DFT results

compound & space group & method & result \\
\hline
Sc4LiAg3 & P4/mmm & PET-OMAD-S (machine-learned potential) & G$_{Hill}$ 28.24 GPa; E$_{VRH}$ 74.14 GPa; stiffness matrix element C11 87.56 GPa; stiffness matrix element C12 59.48 GPa; stiffness matrix element C13 54.33 GPa; stiffness matrix element C33 82.61 GPa \\
AgCo$_{2}$Cu$_{2}$ & R$\bar{3}$m & EAM (force field) & G$_{Hill}$ 40.43 GPa; E$_{VRH}$ 110.5 GPa; stiffness matrix element C11 202.0 GPa; stiffness matrix element C12 106.1 GPa; stiffness matrix element C13 95.87 GPa; stiffness matrix element C33 241.8 GPa \\
CGeO$_{4}$ & I$\bar{4}$ & vdW-DF2 & G$_{Hill}$ 36.07 GPa; E$_{VRH}$ 90.45 GPa; stiffness matrix element C11 109.8 GPa; stiffness matrix element C12 10.45 GPa; stiffness matrix element C13 55.71 GPa \\
CHfSiTi & R3m & SevenNet-l3i5 (machine-learned potential) & G$_{Hill}$ 74.16 GPa; E$_{VRH}$ 194.1 GPa; stiffness matrix element C11 267.6 GPa; stiffness matrix element C12 106.9 GPa; stiffness matrix element C13 126.1 GPa; stiffness matrix element C33 267.6 GPa \\